DFT results

* tetragonal Au$_{4}$Ta$_{7}$V (space group I4mm): DFT (r2SCAN) density of states within about 0.4 eV of the Fermi level 0.672 states/eV per atom
* Ta2Re2S5Te3 (space group P3m1): OFR2 density of states within about 0.4 eV of the Fermi level 0.732 states/eV per atom
* HfZr5C3N3 (space group Cm), -2.4% biaxial strain in the (001) plane: DFT (LDA) density of states within about 0.4 eV of the Fermi level 0.302 states/eV per atom
* orthorhombic Nb$_{2}$Ni (space group Fmmm), ordered Fmmm structure: optB86b-vdW density of states within about 0.4 eV of the Fermi level 0.878 states/eV per atom
* trigonal HfSe$_{5}$Te$_{5}$Zr$_{4}$ (space group P3m1), cell parameters taken from HfTi$_{4}$Se$_{5}$Te$_{5}$: hybrid DFT (HSE06) density of states within about 0.4 eV of the Fermi level 0.198 states/eV per atom
* tetragonal Cu$_{2}$Lu$_{2}$S$_{5}$ (space group P4$_{2}$/m), cell parameters taken from La$_{2}$Cu$_{2}$S$_{5}$: HSEsol density of states within about 0.4 eV of the Fermi level 0.256 states/eV per atom
* trigonal C$_{6}$CrSi$_{4}$W (space group P3m1), +2.4% (0001) biaxial strain: hybrid DFT (HSE06) density of states within about 0.4 eV of the Fermi level 0.127 states/eV per atom, spin polarisation near the Fermi level 18.72 %, largest spin moment on one atom 2.408 μB
* orthorhombic IrTa (space group Pmma): HSEsol+SOC density of states within about 0.4 eV of the Fermi level 0.634 states/eV per atom
* monoclinic Ag$_{4}$Pt$_{4}$ScY$_{3}$ (space group Cm), uniaxial strain ∥ [100]: +1.2%: DFT (r2SCAN) density of states within about 0.4 eV of the Fermi level 0.452 states/eV per atom, energy relative to the unstrained cell 0.771 meV/atom, uniaxial stress, positive in tension 0.986 GPa
* cubic CoCu$_{3}$Mo$_{4}$Nb$_{4}$Ti$_{4}$ (space group P$\bar{4}$3m): DFT (r2SCAN) density of states within about 0.4 eV of the Fermi level 0.788 states/eV per atom, spin polarisation near the Fermi level 6.01 %, largest spin moment on one atom 1.478 μB
* trigonal S$_{7}$TeW$_{3}$Zr (space group P3m1): DFT (LDA) density of states within about 0.4 eV of the Fermi level 0.151 states/eV per atom
* tetragonal MnNi$_{2}$PtW$_{2}$ (space group P4mm), +0.8% (100) biaxial strain: hybrid DFT (HSE06) density of states within about 0.4 eV of the Fermi level 0.525 states/eV per atom, largest spin moment on one atom 3.985 μB
* tetragonal Mo$_{3}$Nb$_{2}$Ta (space group P4/mmm): DFT (LDA) density of states within about 0.4 eV of the Fermi level 0.709 states/eV per atom
* cubic MoRu$_{12}$ (space group Im$\bar{3}$), +1.5% (001) biaxial strain: DFT (PBEsol) density of states within about 0.4 eV of the Fermi level 1.131 states/eV per atom, energy relative to the unstrained cell 9.796 meV/atom, mean in-plane stress, positive in tension 7.739 GPa
* monoclinic Au$_{5}$Mn$_{2}$ (space group C2/m), spin-polarized, FM: DFT (r2SCAN) density of states within about 0.4 eV of the Fermi level 0.302 states/eV per atom, spin polarisation near the Fermi level -9.49 %, largest spin moment on one atom 4.214 μB
* tetragonal Ga$_{2}$GeNi$_{12}$Ta (space group I4/mmm), -3% (001) biaxial strain: DFT (PBEsol) density of states within about 0.4 eV of the Fermi level 0.756 states/eV per atom, energy relative to the unstrained cell 16.81 meV/atom, mean in-plane stress, positive in tension -8.768 GPa
* monoclinic Co$_{4}$Ge$_{4}$TiV$_{3}$ (space group Pm): DFT (LDA) density of states within about 0.4 eV of the Fermi level 0.882 states/eV per atom
* tetragonal Br$_{2}$O (space group I4$_{1}$/amd), 0.5 GPa: rev-vdW-DF2 density of states within about 0.4 eV of the Fermi level 0.495 states/eV per atom
* orthorhombic NbReS$_{8}$Zr$_{2}$ (space group Imm2), +1.5% strain along the [001] axis, no transverse cell relaxation: rVV10 density of states within about 0.4 eV of the Fermi level 0.328 states/eV per atom, energy relative to the unstrained cell 2.090 meV/atom, uniaxial stress, positive in tension 2.157 GPa
* Sc5GeSeS4 (space group C2/m), +3.6% biaxial strain in the (010) plane, other dimensions held: DFT (PBEsol) density of states within about 0.4 eV of the Fermi level 0.240 states/eV per atom, energy relative to the unstrained cell 28.86 meV/atom, mean in-plane stress, positive in tension 5.983 GPa
* cubic Co$_{8}$Fe$_{4}$Ga$_{3}$Si (space group Pm$\bar{3}$m): DFT (r2SCAN) density of states within about 0.4 eV of the Fermi level 0.342 states/eV per atom, spin polarisation near the Fermi level 12.42 %, largest spin moment on one atom 2.980 μB
* orthorhombic GeNbNi (space group Pnma), -2% (001) biaxial strain: DFT (r2SCAN) density of states within about 0.4 eV of the Fermi level 0.597 states/eV per atom, energy relative to the unstrained cell 12.59 meV/atom, mean in-plane stress, positive in tension -7.089 GPa
* monoclinic Ag$_{2}$CuSn$_{9}$ (space group C2/m), cell parameters taken from Ag$_{2}$CuIn$_{9}$: DFT (PBEsol) density of states within about 0.4 eV of the Fermi level 0.424 states/eV per atom
* hexagonal Al$_{6}$AuCuLa$_{6}$Si$_{4}$ (space group P$\bar{6}$2m), +1.5% (0001) biaxial strain: DFT (PBEsol) density of states within about 0.4 eV of the Fermi level 0.481 states/eV per atom, energy relative to the unstrained cell 3.677 meV/atom, mean in-plane stress, positive in tension 1.789 GPa